Computed values

optB88-vdW//r²SCAN+rVV10 run on bare TiN(100), reaction [C4H9S]* + TiBr4 → Br* + [C4H9S]TiBr3 at a full inhibitor layer of butanethiol (bound by BuSH → C4H9S* + ½ H2; 5.6 per nm²), less one molecule per cell,, 1.78 nm² cell (remark: not checked against measurements; other bonds change too; the reference layer relaxed to a lower form) finished: reaction energy (from the separated reactants to the separated products) = 1.01 eV
HSE06-D3(BJ)//r²SCAN+rVV10 run on a-SiO₂ slab with 4.1 surface OH per nm², reaction AlHMe2 → AlC2H6* + H* (AlHMe2 = hydridodimethylaluminium), surface cell area 1.45 nm² (remark: not checked against measurements; one patch of a glass that a learned potential made; the slab has a lower form) finished: reaction energy (from the separated reactants to the adsorbed products) = -2.22 eV
optB88-vdW//r²SCAN+rVV10 run on a-Al₂O₃ slab with 7.2 surface OH per nm², reaction C5H7O2* + H2O → Hacac + OH* at a full inhibitor layer of acetylacetone (enol) (bound by Hacac + OH* → C5H7O2* + H2O; 3.6 per nm²), surface cell area 1.11 nm² (remark: r2SCAN+rVV10 missed its lab check on layers' densities and losses; one patch of a glass that a learned potential made; the slab has a lower form) finished: reaction energy (from the separated reactants to the separated products) = 0.41 eV
rev-vdW-DF2//r²SCAN+rVV10 run on a-HfO₂ slab with 6.7 surface OH per nm², reaction Hf(NMe2)4 → HfC8H24N4(H)* (in which the surface's O-H bond parts, with what it took from the surface in brackets; Hf(NMe2)4 = tetrakis(dimethylamido)hafnium) at a full inhibitor layer of butyltrihydroxysilane (bound by Si(nBu)(OH)3 + OH* → SiC4H11O3* + H2O; 4.2 per nm²), less one molecule per cell,, surface cell area 1.19 nm² (remark: not checked against measurements; one patch of a glass that a learned potential made; the reference layer relaxed to a lower form) finished: reaction energy (from the separated reactants to the adsorbed products) = -1.38 eV
optB88-vdW//r²SCAN+rVV10 run on a-Si₃N₄ slab terminated by NH₂ (4.3 nm⁻²) and NH (4.3 nm⁻²), reaction CCTBA → Co2(CO)5(C6H10)* + CO (CCTBA = dicobalt hexacarbonyl tert-butylacetylene), surface cell area 1.16 nm² (remark: not checked against measurements; its edge-sharing tetrahedra may be unusually reactive; one patch of a glass that a learned potential made; the reference surface relaxed to a lower form; the slab has a lower form) finished: reaction energy (from the separated reactants to the adsorbed products) = -0.46 eV, reaction energy (from the separated reactants to the separated products) = -0.15 eV, desorption energy of the gaseous product = 0.31 eV
r²SCAN+rVV10 run on W (110), bare, reaction Al(iBu)3 → Al(iBu)2* + iBu* (Al(iBu)3 = triisobutylaluminium) at a full inhibitor layer of (dimethylamino)trimethylsilane (bound by SiMe3(NMe2) → SiC5H14N* + ½ H2; 2.0 per nm²), surface cell area 1.48 nm² (remark: not checked against measurements; the inhibitors move aside, over an unknown barrier) finished: reaction energy (from the separated reactants to the adsorbed products) = 0.61 eV
optB88-vdW//r²SCAN+rVV10 run on Ru (0001), bare, reaction Al(iBu)3 → Al(iBu)2* + iBu* (Al(iBu)3 = triisobutylaluminium) at a full inhibitor layer of aniline (bound by aniline → C6H6N* + ½ H2; 1.9 per nm²), less one molecule per cell,, surface cell area 1.57 nm² (remark: not checked against measurements) finished: reaction energy (from the separated reactants to the adsorbed products) = -2.55 eV
HSE06-D3(BJ)//r²SCAN+rVV10 run on model native oxide of Mo: a-MoO₃, 4.1 OH nm⁻², reaction O-H* + Ru(EtCp)2 → O-Ru(EtCp)* + EtCpH (Ru(EtCp)2 = bis(ethylcyclopentadienyl)ruthenium) at a full inhibitor layer of bis(dimethylamino)dimethylsilane (bound by SiMe2(NMe2)2 + H* → SiC4H12N* + C2H7N; 2.0 per nm²), less one molecule per cell,, surface cell area 1.46 nm² (remark: not checked against measurements; one patch of a glass that a learned potential made) finished: reaction energy (from the separated reactants to the adsorbed products) = -0.06 eV, reaction energy (from the separated reactants to the separated products) = 1.27 eV
optB88-vdW//r²SCAN+rVV10 run on Si(100)-(2×1), with one Cl on each dimer atom, reaction Ru(PhEt)(Et-chd) → Ru(PhEt)* + Et-chd (Ru(PhEt)(Et-chd) = (1-ethyl-1,4-cyclohexadiene)(ethylbenzene)ruthenium), 1.18 nm² cell (remark: not checked against measurements) finished: reaction energy (from the separated reactants to the adsorbed products) = 0.54 eV, reaction energy (from the separated reactants to the separated products) = 1.24 eV, desorption energy of the gaseous product = 0.71 eV
rev-vdW-DF2//r²SCAN+rVV10 run on Cu (111), bare, reaction Ta(NtBu)(NMe2)3 → C10H26N4Ta* + H* (by C-H scission; Ta(NtBu)(NMe2)3 = (tert-butylimido)tris(dimethylamido)tantalum) at a full inhibitor layer of aniline (bound by aniline → C6H6N* + ½ H2; 5.4 per nm²), less one molecule per cell,, surface cell area 1.48 nm² (remark: not checked against measurements; a product has no bond to the surface, and might desorb) finished: reaction energy (from the separated reactants to the adsorbed products) = 0.38 eV
optB88-vdW//r²SCAN+rVV10 run on Mo (110), bare, reaction [C7H15F3NSi]* + MoCl5 → Cl* + [C7H15F3NSi]MoCl4* at a full inhibitor layer of (dimethylamino)dimethyl(3,3,3-trifluoropropyl)silane (bound by SiMe2(C2H4CF3)(NMe2) → SiC7H15NF3* + ½ H2; 2.0 per nm²), surface cell area 1.54 nm² (remark: not checked against measurements) finished: reaction energy (from the separated reactants to the adsorbed products) = -4.07 eV
optB88-vdW//r²SCAN+rVV10 run on wz-CoO(0001) with 5.7 bridging OH nm⁻², as a model of the native oxide on cobalt, reaction C6H11* + H2O → C6H12O + H* at a full inhibitor layer of 3-hexyne (bound by hexyne + H* → C6H11*; 2.8 per nm²), surface cell area 1.40 nm² (remark: r2SCAN+rVV10 missed its lab check on layers' densities and losses; this method nearly closes the oxide's gap) finished: reaction energy (from the separated reactants to the adsorbed products) = -0.15 eV, reaction energy (from the separated reactants to the separated products) = 1.15 eV, desorption energy of the gaseous product = 1.30 eV